PtSe₂/CuBiP₂S₆ heterostructure (monolayer on polar monolayer), polar layer strained into a √3×√3 on 1×1 coincidence cell at 30° rotation, with both its copper side and its dipole facing PtSe₂
functional: rev-vdW-DF2
remark: not checked against measurements
PtSe₂ CBM referenced to the vacuum level on the polar-layer side: -4.855 eV